Simulation summary

Compound  System  Method  Remark  ¹⁷O isotropic hyperfine coupling constant [MHz]  Anisotropic part b of the ¹⁷O hyperfine interaction (A∥ = a_iso + 2b) [MHz]  ¹⁷O quadrupolar coupling constant C_Q [MHz]  Spin density integrated over the atom's Voronoi cell [electrons]
alpha-quartz silicon dioxide  As(Si)-Hᵢ complex, charge +1, spin 1/2, about C1 symmetry, nucleus: O with 1 Si at 1.65 Å and 1 As at 1.72 Å, 1.72 Å from the atom with the most spin  PBEsol on HSE06 geometries  this charge is never the stable one  -48.9  -7.84  -7.82  0.045